Formula & System & Method & Remark & Result \\
\hline
freestanding (111)-oriented ZrO$_{2}$ thin film 3 cation layers thick, cut from the ferroelectric orthorhombic Pca2_1 phase & polar c axis, coverage of 4 H$_{2}$O per 46 Å² on each face & r2SCAN+rVV10 & not checked against measurements & average bond length d$_{avg}$ in cation layer 1 counted from the face on the positive side of the polarization 2.133 angstrom; average bond length d$_{avg}$ in cation layer 2 counted from the face on the positive side of the polarization 2.136 angstrom; average bond length d$_{avg}$ in cation layer 3 counted from the face on the positive side of the polarization 2.141 angstrom \\
free-standing (001) slab of nonpolar orthorhombic (Pbcn) Hf$_{0.5}$Zr$_{0.5}$O$_{2}$ with 8 cation layers & indices defined for lattice constants 5.0, 5.7, 5.2 Å, hafnium and zirconium occupying alternate planes, nothing adsorbed & r2SCAN+rVV10 & not checked against measurements & layer-averaged bond length for cation layer 1 (layer 1 outermost, both faces averaged) 2.025 angstrom; layer-averaged bond length for cation layer 2 (layer 1 outermost, both faces averaged) 2.085 angstrom; layer-averaged bond length for cation layer 3 (layer 1 outermost, both faces averaged) 2.091 angstrom; layer-averaged bond length for cation layer 4 (layer 1 outermost, both faces averaged) 2.089 angstrom \\